Computed values

## bare C54-TiSi2(001) vs. a-HfO2 (6.7 OH/nm²), initial uptake of MoO2Cl2 after the inhibitor (dimethylamino)trimethylsilane (100 Pa; a full layer wherever it stays), precursor at 10 Pa
transition-state theory on r2SCAN+rVV10 (no better than guessing on published processes) results
remark: this method missed its lab check on sticking probabilities; first steps on ideal surfaces, not a film's selectivity; one patch of a glass that a learned potential made; the slab has a lower form; this approach missed its lab check on selectivity
decimal log of the ratio of uptake rates on TiSi2(001) and on HfO2 at 250 °C: 2.0